Calculated properties

Compound; Symmetry; System; Functional; Remark; Result
4H-SiC; -; In_{Si}, 4H polytype, Si(h) site, q = -1, no phonon-carrier scattering, defect concentration 1×10²⁰ cm⁻³, directionally averaged; PBEsol (partly with r2SCAN force constants) + T-matrix and Boltzmann transport; "the same calculation in r2SCAN missed its lab check on dopants that give free carriers; from a small supercell, whose images affect the defect strongly"; lattice thermal conductivity at 300 K with defect scattering from the mass difference only 164 W m⁻¹ K⁻¹
alpha-Al₂O₃; -; Nᵢ, charge state -3, free-carrier scattering neglected, defect concentration 1 × 10²⁰ cm⁻³, directionally averaged; HSE06 (partly with r2SCAN force constants) + T-matrix and Boltzmann transport; "the same calculation in r2SCAN missed its lab check on dopants that give free carriers; the defect's scattering is probably a little low"; "phonon thermal conductivity kph at 300 K for a Casimir length of 20 nm 9.69 W m⁻¹ K⁻¹; phonon thermal conductivity kph at 300 K for a Casimir length of 100 nm 14.9 W m⁻¹ K⁻¹; phonon thermal conductivity kph at 300 K for a Casimir length of 1000 nm 22.1 W m⁻¹ K⁻¹"
wurtzite ZnO; -; Nb_{Zn}, charge state +3, free-carrier scattering neglected, defect concentration 1 × 10²⁰ cm⁻³, directionally averaged; HSE06 (partly with r2SCAN force constants) + T-matrix and Boltzmann transport; "the same calculation in r2SCAN missed its lab check on dopants that give free carriers; the defect's scattering is probably a little low; the change in the bonds probably reaches beyond the atoms calculated"; "phonon thermal conductivity kph at 300 K for a Casimir length of 20 nm 7.58 W m⁻¹ K⁻¹; phonon thermal conductivity kph at 300 K for a Casimir length of 100 nm 12.3 W m⁻¹ K⁻¹; phonon thermal conductivity kph at 300 K for a Casimir length of 1000 nm 19.1 W m⁻¹ K⁻¹"
wurtzite InN; P6₃mc; O_{N}, charge state +1, free-carrier scattering neglected, defect concentration 1 × 10²⁰ cm⁻³, directionally averaged; PBEsol (partly with r2SCAN force constants) + T-matrix and Boltzmann transport; "the same calculation in r2SCAN missed its lab check on dopants that give free carriers; the defect's scattering is probably a little low; the host's gap nearly or wholly closes in this functional"; "phonon thermal conductivity kph at 300 K for a Casimir length of 20 nm 11.3 W m⁻¹ K⁻¹; phonon thermal conductivity kph at 300 K for a Casimir length of 100 nm 29.6 W m⁻¹ K⁻¹; phonon thermal conductivity kph at 300 K for a Casimir length of 1000 nm 63.1 W m⁻¹ K⁻¹"
2H-AlN; -; C_{Al}, charge state -1, off-center C, free-carrier scattering neglected, defect concentration 1×10²⁰ cm⁻³, directionally averaged; r2SCAN + T-matrix and Boltzmann transport; "this method missed its lab check on dopants that give free carriers; the defect's scattering is probably a little low"; phonon thermal conductivity at 300 K with defect-induced force-constant changes but no mass difference 178 W m⁻¹ K⁻¹
β-Ga₂O₃; C2/m; H_{O}, threefold-coordinated O site with two tetrahedral Ga neighbors, +1 charge state, free-carrier scattering neglected, defect concentration 1×10²⁰ cm⁻³, directionally averaged; PBEsol (partly with r2SCAN force constants) + T-matrix and Boltzmann transport; the same calculation in r2SCAN missed its lab check on dopants that give free carriers; lattice thermal conductivity at 300 K with defect scattering from the mass difference only 16.8 W m⁻¹ K⁻¹
zinc-blende BP; F4̄3m; Sn_{B}, q = +1, no scattering by free electrons or holes; r2SCAN + T-matrix and Boltzmann transport; this method missed its lab check on dopants that give free carriers; "lattice heat conductivity for 1 × 10¹⁷ defects per cubic centimetre at 300 K 465 W m⁻¹ K⁻¹; κph (T = 300 K, n_def = 1 × 10¹⁸ cm⁻³) 425 W m⁻¹ K⁻¹; phononic thermal conductivity at 300 K with 1 × 10¹⁹ defects per cubic centimetre 311 W m⁻¹ K⁻¹; phononic thermal conductivity at 300 K with 1 × 10²⁰ defects per cubic centimeter 136 W m⁻¹ K⁻¹; lattice part of the thermal conductivity at 300 K with 1 × 10²¹ defects per cm³ 39.0 W m⁻¹ K⁻¹"
ZnInGaO₄; R3m; Nb_{In}, ordered approximant, +2 charged defect, excl. free-carrier scattering, directional avg.; PBEsol (partly with r2SCAN force constants) + T-matrix and Boltzmann transport; "the same calculation in r2SCAN missed its lab check on dopants that give free carriers; the defect's scattering is probably a little low; the change in the bonds probably reaches beyond the atoms calculated; the real, disordered material conducts heat much less well"; "lattice heat conductivity for 1 × 10¹⁷ defects per cubic centimetre at 300 K 23.2 W m⁻¹ K⁻¹; κph (T = 300 K, n_def = 1 × 10¹⁸ cm⁻³) 23.1 W m⁻¹ K⁻¹; phononic thermal conductivity at 300 K with 1 × 10¹⁹ defects per cubic centimetre 22.4 W m⁻¹ K⁻¹; phononic thermal conductivity at 300 K with 1 × 10²⁰ defects per cubic centimeter 18.7 W m⁻¹ K⁻¹; lattice part of the thermal conductivity at 300 K with 1 × 10²¹ defects per cm³ 11.4 W m⁻¹ K⁻¹"
bixbyite In₂O₃; -; Au_{In}, In(S₆) site, q = +2, without phonon-carrier scattering; PBEsol (partly with r2SCAN force constants) + T-matrix and Boltzmann transport; "the same calculation in r2SCAN missed its lab check on dopants that give free carriers; the defect's scattering is probably a little low"; "lattice heat conductivity for 1 × 10¹⁷ defects per cubic centimetre at 300 K 12.8 W m⁻¹ K⁻¹; κph (T = 300 K, n_def = 1 × 10¹⁸ cm⁻³) 12.8 W m⁻¹ K⁻¹; phononic thermal conductivity at 300 K with 1 × 10¹⁹ defects per cubic centimetre 12.7 W m⁻¹ K⁻¹; phononic thermal conductivity at 300 K with 1 × 10²⁰ defects per cubic centimeter 11.6 W m⁻¹ K⁻¹; lattice part of the thermal conductivity at 300 K with 1 × 10²¹ defects per cm³ 7.53 W m⁻¹ K⁻¹"
rutile GeO₂; -; Si_{Ge}, uncharged defects at 1E20/cm3, mean over crystal directions; PBEsol (partly with r2SCAN force constants) + T-matrix and Boltzmann transport; the same calculation in r2SCAN missed its lab check; "lattice thermal conductivity at 300 K with defect scattering from the mass difference only 42.3 W m⁻¹ K⁻¹; phonon thermal conductivity at 300 K with defect-induced force-constant changes but no mass difference 43.4 W m⁻¹ K⁻¹"
zinc-blende GaP; -; As_{Ga}, 1×10²⁰ cm⁻³ of defects in the +2 charge state, neglecting phonon-carrier scattering; r2SCAN + T-matrix and Boltzmann transport; this method missed its lab check on dopants that give free carriers; lattice thermal conductivity at 300 K with defect scattering from the mass difference only 103 W m⁻¹ K⁻¹
cubic GaAs; -; Sc_{Ga}, defect conc. 1E20/cm³, charge 0; HSE06 (partly with r2SCAN force constants) + T-matrix and Boltzmann transport; "the same calculation in r2SCAN missed its lab check; from a small supercell, whose images affect the defect strongly"; "lattice thermal conductivity at 300 K with defect scattering from the mass difference only 43.6 W m⁻¹ K⁻¹; phonon thermal conductivity at 300 K with defect-induced force-constant changes but no mass difference 27.4 W m⁻¹ K⁻¹"